Simulation summary

formula  space group  system  theory  remark  result
β-Ga2O3  -  Fe substitutional on Ga paired with a Si substitutional on Ga, global-minimum configuration found for each charge state  DFT-HSE06  the supercell may bias an open shell's anisotropy; not checked against measurements  lowest principal elastic dipole moment at charge 0 (positive sign: defect expands the lattice) -2.3 eV; intermediate eigenvalue of the elastic dipole tensor in charge state 0 (positive for lattice expansion) 0.5 eV; P1 in the 0 charge state (elastic dipole principal values ordered P1 ≥ P2 ≥ P3, positive for dilatation of the crystal) 2.3 eV
4H-SiC  P63mc  Al on Si's site next to Cl on C's site, 4H polytype, charge 0, on the Si site with 4 C at 1.89 to 1.90 Å and the C site with 4 Si at 1.88 to 1.90 Å, atom: Cl with 3 Si at 2.23 to 2.60 Å and 1 Al at 2.28 Å, part of the defect  HSE06 ΔSCF on r2SCAN geometries  such values missed their lab check, which had only other elements  Cl 2p binding energy minus that of chlorine substituting for carbon in charge state +3 -1.64 eV
beta-Si3N4  -  P substitutional on Si paired with O at an interstitial site, total spin moment of 0 μB in the +1 charge state and 1 μB in the 0 charge state, with a metastable structure in the 0 charge state  DFT-r2SCAN  the pair isn't bound at some charges; the carrier changes its orbital on the way; such barriers missed their lab check, and real ones can be far lower  Eb (Marcus), electron capture, q = +1 0.00 eV; classical hole capture barrier at charge 0 from the configuration coordinate diagram 0.42 eV; Marcus barrier height for hole trapping at the defect with charge 0 0.51 eV
Zr(MeCp) adsorbed on Al-terminated D023-ZrAl3(110)  -  -  r2SCAN+rVV10//rev-vdW-DF2  the same calculation in rev-vdW-DF2 missed its lab check  energy of formation from Zr(s), CH4(g) and H2(g) 4.48 eV
HfO2  #29  Zr substitutional on Hf paired with an O-site vacancy, charge +1, spin 1/2, on the O site with 3 Hf at a mean 2.10 Å, about C1 symmetry, nucleus: Hf with 6 O at 2.01 to 2.22 Å, 3.92 Å from the atom with the most spin  DFT-HSE06  the electron may be partly the host's own  atomic spin population (Voronoi partitioning) 0.139 electrons; atomic s spin population ρs (PAW sphere) 0.002 electrons; p-projected spin magnetization within the atom's PAW sphere 0.004 electrons; Nd↑ − Nd↓ in the atom's PAW sphere 0.045 electrons
amorphous indium gallium oxide with an atomic In:Ga ratio of 3:1  -  O atom (bonded to 3 In and 1 Ga at 1.90 to 2.34 Å), defect-free, melt-quenched sample 6  r2SCAN with semicore states  such values missed their lab check; a learned potential made the glass  ¹⁷O QCC (C_Q) 1.92 MHz
gaseous TaH2(SiH3)Cp2  -  -  ωB97X-D3(BJ)  -  dipole moment 5.20 D
Hf2Si2O5N2 (amorphous)  -  reaction Si-N + H2 → Si-H + H-N of one molecule with one Si-N bond, at one 1.68 Å bond picked for a low transition state, with the attacked Si bonded to 2 O and 2 N, and the leaving N to 2 Si and 1 Hf at angles of 121° and 128° to the bond  r2SCAN+rVV10  barely checked against measurements; a learned potential made the glass; other bonds change too; probably about 0.2 eV too low, to judge by coupled cluster on molecules; the search is unsure in glasses with a metal; includes the molecule's move from another atom, where it may react more easily; the attacked bond doesn't fully break  activation energy relative to the molecule's lowest-energy state next to the bond 1.18 eV